amorphous InGaZnO4 with a low mass density of 5.53 g cm⁻³, O atom (bonded to 2 In and 1 Ga; 3.34 Å from the defect) at interstitial H (charge -1; as a hydroxyl; nearest metals Ga at 2.4 Å, Zn at 2.5 Å, Ga at 2.7 Å, In at 2.9 Å and Zn at 3.0 Å)
functional: r2SCAN
remark: such values missed their lab check; a learned potential made the glass; metals trap two of the electrons, and in HSE06 such forms are almost never as stable as charge +1; includes a lasting rearrangement of the glass
electric quadrupole coupling constant C_Q of the O-17 nucleus: 4.57 MHz
quadrupolar asymmetry: 0.73

a-In-Zn-O (cation ratio In:Zn = 1:3), O atom (bonded to 4 Zn; 3.39 Å from the defect) at an O vacancy (charge +2; the missing O was bonded to 1 In and 3 Zn; nearest metals Zn at 1.9 Å, In at 2.6 Å, Zn at 2.7 Å, Zn at 2.7 Å and Zn at 3.1 Å)
functional: r2SCAN
remark: such values missed their lab check; a learned potential made the glass
electric quadrupole coupling constant C_Q of the O-17 nucleus: -2.38 MHz
quadrupolar asymmetry: 0.56

amorphous mixed oxide of indium, gallium and zinc in the atomic proportions 1:2:1, O atom (bonded to 1 Ga and 2 Zn; 3.86 Å from the defect) at interstitial H (charge +1; as a hydroxyl; nearest metals Zn at 2.3 Å, Ga at 2.5 Å, In at 2.7 Å, Zn at 2.8 Å and Ga at 3.0 Å)
functional: r2SCAN
remark: such values missed their lab check; a learned potential made the glass; includes a lasting rearrangement of the glass
electric quadrupole coupling constant C_Q of the O-17 nucleus: 5.64 MHz
quadrupolar asymmetry: 0.43

amorphous In-Ga-Zn oxide (In:Ga:Zn = 2:1:2), O atom (bonded to 1 In, 2 Ga and 1 Zn; to 1 In and 2 Ga without the defect; 2.94 Å from the defect) at an O vacancy holding one H (charge +1; as H on metal; the missing O was bonded to 1 In and 2 Ga; nearest metals Ga at 2.1 Å, Ga at 2.4 Å, In at 2.7 Å, Zn at 3.2 Å and Zn at 3.2 Å)
functional: LAK on r2SCAN geometries
remark: such values missed their lab check; a learned potential made the glass
electric quadrupole coupling constant C_Q of the O-17 nucleus: 2.60 MHz

amorphous In-Ga-Zn oxide (In:Ga:Zn = 5:1:3), O atom (bonded to 2 In and 1 Ga; 3.14 Å from the defect) at interstitial H (charge -1; as H on metal; nearest metals In at 1.8 Å, Zn at 1.9 Å, In at 2.3 Å, Ga at 2.5 Å and Zn at 3.4 Å)
functional: HSE06 on r2SCAN geometries
remark: such values missed their lab check; a learned potential made the glass; usually not the lowest form at this charge
electric quadrupole coupling constant C_Q of the O-17 nucleus: 5.76 MHz

amorphous In-Ga oxide (In:Ga = 3:1), O atom (bonded to 2 In and 1 Ga; 2.78 Å from the defect) at interstitial H (charge +1; as a hydroxyl; nearest metals In at 2.7 Å, In at 2.8 Å, In at 2.8 Å, Ga at 3.0 Å and In at 3.2 Å)
functional: HSE06 on r2SCAN geometries
remark: such values missed their lab check; a learned potential made the glass; includes a lasting rearrangement of the glass
electric quadrupole coupling constant C_Q of the O-17 nucleus: 4.90 MHz

amorphous mixed oxide of indium, gallium and zinc in the atomic proportions 4:2:3, O atom (bonded to 3 In and 1 Zn; 2.81 Å from the defect) at interstitial H (charge +1; as a hydroxyl; nearest metals Zn at 2.3 Å, In at 2.6 Å, In at 2.6 Å, Zn at 2.6 Å and In at 3.0 Å)
functional: HSE06 on r2SCAN geometries
remark: such values missed their lab check; a learned potential made the glass; the structure isn't a minimum in HSE06; includes a lasting rearrangement of the glass
electric quadrupole coupling constant C_Q of the O-17 nucleus: 2.48 MHz

amorphous In-Ga-Zn oxide (In:Ga:Zn = 1:3:2), O atom (bonded to 3 Ga and 1 Zn; to 3 Ga without the defect; 2.60 Å from the defect) at an O vacancy holding two H (charge 0; as two H on metals; the missing O was bonded to 1 Ga and 3 Zn; nearest metals Ga at 1.8 Å, Zn at 2.0 Å, Zn at 2.2 Å, Zn at 2.2 Å and Ga at 3.0 Å)
functional: LAK on r2SCAN geometries
remark: such values missed their lab check; a learned potential made the glass; the sign means little, as η is near 1
electric quadrupole coupling constant C_Q of the O-17 nucleus: -2.69 MHz

amorphous mixed oxide of indium, gallium and zinc in the atomic proportions 1:4:1, O atom (bonded to 2 In and 2 Ga; 2.50 Å from the defect) at an O vacancy holding one H (charge -1; as H on metal; the missing O was bonded to 1 In and 2 Ga; nearest metals Ga at 1.7 Å, In at 1.8 Å, Ga at 2.3 Å, Ga at 3.2 Å and Ga at 3.3 Å)
functional: r2SCAN
remark: such values missed their lab check; a learned potential made the glass; metals trap two of the electrons, and in HSE06 such forms are almost never as stable as charge +1
electric quadrupole coupling constant C_Q of the O-17 nucleus: 3.26 MHz
quadrupolar asymmetry: 0.64

amorphous mixed oxide of indium, gallium and zinc in the atomic proportions 4:1:1, O atom (bonded to 3 In; 2.68 Å from the defect) at an O vacancy (charge +2; the missing O was bonded to 4 In; nearest metals In at 2.2 Å, In at 2.2 Å, In at 2.7 Å, In at 3.4 Å and In at 3.7 Å)
functional: r2SCAN
remark: such values missed their lab check; a learned potential made the glass; includes a lasting rearrangement of the glass
electric quadrupole coupling constant C_Q of the O-17 nucleus: 4.76 MHz
quadrupolar asymmetry: 0.56

a-Ga-Zn-O (cation ratio Ga:Zn = 1:5), O atom (bonded to 1 Ga and 3 Zn; to 1 Ga and 2 Zn without the defect; 3.93 Å from the defect) at an O vacancy (charge +2; the missing O was bonded to 4 Zn; nearest metals Zn at 1.9 Å, Zn at 2.4 Å, Zn at 2.7 Å, Zn at 2.8 Å and Ga at 3.1 Å)
functional: LAK on r2SCAN geometries
remark: such values missed their lab check; a learned potential made the glass; includes a lasting rearrangement of the glass; the sign means little, as η is near 1
electric quadrupole coupling constant C_Q of the O-17 nucleus: -2.82 MHz

amorphous mixed oxide of indium, gallium and zinc in the atomic proportions 2:2:1, O atom (bonded to 1 In, 2 Ga and 1 Zn at 1.82 to 2.31 Å), defect-free, quenched sample 6
functional: r2SCAN with semicore states
remark: such values missed their lab check; a learned potential made the glass; the sign means little, as η is near 1
electric quadrupole coupling constant C_Q of the O-17 nucleus: 2.42 MHz